Sc₆C₂PS₃ (space group C2/m, #12) | r2SCAN | bare intraband plasma frequency ħω_p: 3.21 eV | smallest principal Drude plasma energy ħω_p: 2.94 eV | ħω of the lowest plasmon: 1.06 eV | energy width of the transparent range above the plasmon: 0.61 eV | opaque-surface solar absorptance α_sol: 64 % | luminous transmittance of a 10 nm thick film: 38 %